Computed values

[DFT (r2SCAN)] Ga4La2Sr in Immm: imaginary part of the interband dielectric function at 3 eV = 9.4, imaginary part of the interband dielectric function at 5 eV = 8.1
[DFT (r2SCAN)] SnZn2Au4Mg in R-3m: Zn NQCC (absolute value) = 15.0 MHz, highest NQR transition frequency for Zn = 4.49 MHz, principal component of the electric field gradient at the tin site = 8.16 ×10²¹ V/m², ηQ(Sn) = 0.00
[DFT (r2SCAN)] Pd2Ir3La in P6/mmm: imaginary part of the interband dielectric function at 0.5 eV = 82, imaginary part of the interband dielectric function at 0.75 eV = 64, imaginary part of the interband dielectric function at 1 eV = 44, imaginary part of the interband dielectric function at 1.25 eV = 45, imaginary part of the interband dielectric function at 1.5 eV = 41, imaginary part of the interband dielectric function at 2 eV = 26
[DFT (r2SCAN)] AlFe2 in C2/m: spectral width of the indefinite-permittivity range = 0.00 eV, mean ε2 over 800–2500 nm (interband only, no Drude term) = 34